First-principles data

| Formula | System | Functional | Remark | Highest occupied state of the slab's upper half relative to the vacuum level [eV] | Lowest unoccupied state in the upper half of the slab, referenced to the vacuum level [eV] |
|---|---|---|---|---|---|
| initially clean AlN(10-10) with 9.7 adsorbed HCl molecules per nm² | 0.93 nm² cell | r²SCAN+rVV10 | a rebuilt layer, which a real surface needn't reach | -8.38 | -3.48 |
| otherwise bare (10-10) surface of β-Si3N4 with 13.6 Cl adatoms per nm² | 1.32 nm² cell | HSE06//r²SCAN+rVV10 | a rebuilt layer, which a real surface needn't reach | -6.08 | -4.50 |